Calculated properties

DFT-PBEsol gives KLiCrO4 (space group I-4) a formation energy of -2.05 eV/atom.
DFT-r2SCAN gives BiNi2GaO6 (space group R3) (-3.6% biaxial strain in the (11-20) plane, other dimensions held) a magnetic moment of 0.20 μB/atom.
OFR2 predicts that Nb3SeTe (space group Cmcm, No. 63) (remark: doubtful) has a density of states within about 0.2 eV of the Fermi level of 0.495 states/eV per atom.
rVV10 gives FeMn2Nb (space group P4/mmm, No. 123) a formation energy of 0.06 eV/atom.
HSE06+D3(BJ) predicts that Ga2S2Se (space group R-3m, No. 166) (lattice fixed to that of Sc2S2Se) has a computed smallest direct gap of 0.987 eV.
WC predicts that CuIrSc2 (space group Fm-3m, No. 225) has a density of states within about 0.2 eV of the Fermi level of 0.603 states/eV per atom and a mean Fermi velocity of 4.802 10⁵ m/s.
HSEsol gives gallium nitride (GaN) (space group P4_2/mnm, No. 136) a computed smallest direct gap of 3.117 eV and a hole mass (harmonic mean over directions) of 0.852 m_e. Experimentally, GaN (P63mc) has a band gap of 3.36 eV (bulk). Experimentally, GaN (hexagonal, P63mc) has a hole mass of 0.8 m_e (300 K).
DFT-r2SCAN predicts that CNb2Si (space group P6_3/mmc, No. 194) (+2% equibiaxial strain in (0001)) has a volume of 14.2 Å³/atom.
DFT-r2SCAN predicts that ordered ZrNb2MoSi1.5Ge0.5 (space group C2, No. 5) has a volume of 16.7 Å³/atom.
DFT-PBEsol gives HfO5PbSi (space group C2/c, No. 15) a volume of 13.5 Å³/atom.
HISS gives Zr3Pd (space group Pm-3n) a bulk modulus of 124 GPa.
DFT-r2SCAN predicts that GeNi2Si3Ti3 (space group Cm, No. 8) has a density of 5.594 g/cm³, a mean distance to the nearest neighbour of 2.334 Å, a lattice constant a of 9.284 Å, a lattice constant b of 3.885 Å, a lattice constant c of 7.407 Å and a β of the conventional cell of 111.8 °.
DFT-HSE06 predicts that Al5AsGaP5 (space group P3m1, No. 156) has a computed smallest direct gap of 2.737 eV and a hole mass (harmonic mean over directions) of 0.383 m_e.
PET-OMat-S (machine-learned potential) predicts that ordered Hf0.5Zr0.5CoZn (space group Amm2, No. 38) ([010], [100] shear strain component = +1.5%) has an energy relative to the unstrained cell of 0.972 meV/atom and a shear stress of 1.366 GPa.
DFT-PBEsol gives ordered MgSi0.25Ge0.75P0.5As1.5 (space group P1, No. 1) (uniaxially strained by -0.75% along [001]) a volume of 23.5 Å³/atom.
HSE06+D3(BJ) gives Hf2TiS5Se (space group P3m1) (remark: doubtful) a computed band gap of 0.72 eV.
DFT-r2SCAN predicts that C4HfNbTaW (space group Cm, No. 8) (uniaxial ε_[001] = -1.5%, ε⊥ = 0) has a computed band gap of 0.00 eV.
DFT-PBEsol gives Ni4Rh5Zn (space group P4/mmm, No. 123) a density of states within about 0.2 eV of the Fermi level of 1.497 states/eV per atom.
DFT-PBEsol predicts that ordered Zr2PtZn0.75Hg0.25 (space group Immm, No. 71) ((001)-plane biaxial strain: +3%, cell clamped out of plane) has a density of states within about 0.4 eV of the Fermi level of 0.983 states/eV per atom, an energy relative to the unstrained cell of 28.50 meV/atom and a mean in-plane stress, positive in tension of 7.862 GPa.
MACE-MPA-0 (machine-learned potential) predicts that Br5K3Tl2 (space group I4/mmm, No. 139) has a formation energy of -1.54 eV/atom.
MACE-MPA-0 (machine-learned potential) gives CaInCuS3 (space group Cmcm) a formation energy of -0.92 eV/atom.
r2SCAN+rVV10 gives ordered Hf0.5Ti0.5S0.5Se1.5 (space group Pm, No. 6) a formation energy of -1.49 eV/atom.
DFT-PBEsol predicts that AcInOS2 (space group P4/nmm) has a volume of 21.6 Å³/atom.
DFT-PBEsol gives ordered K0.5Na0.5SrCl3 (space group R3, No. 146) (uniaxially strained by +0.75% along [11-20]) an energy relative to the unstrained cell of 0.071 meV/atom and a uniaxial stress, positive in tension of 0.145 GPa.